Calculated properties

According to PBEsol, rhombohedral Cu₂ScAlO₄ (space group R-3m) (2/2 superlattice) has a theoretical band gap of 1.89 eV.

At the HLE16 level, c-Zr3N4 (space group I-43d) (-2% biaxial strain in the (001) plane) shows a theoretical band gap of 0.77 eV. When unstrained Zr3N4 (cubic (c-Zr3N4), I-43d) is measured, the band gap is 1.6 eV.